Calculated properties

* amorphous porous organosilicate (SiCOH) with a 2:3 molar ratio of methyl groups to silicon (Si27C18O45H54 structural model), reaction Si-CH3 + H2O → Si-OH + CH4 of one molecule with one Si-CH3 bond, product of attack on Si (linked to 3 O, 1 C) with C leaving (linked to 3 H, 1 Si, at 110°/111°/111° to the bond), for one representative linkage of 1.84 Å: r2SCAN+rVV10 (remark: the glass is a bond-switching model) internuclear distance r between the attacked silicon and the oxygen of the attacking molecule 1.62 Å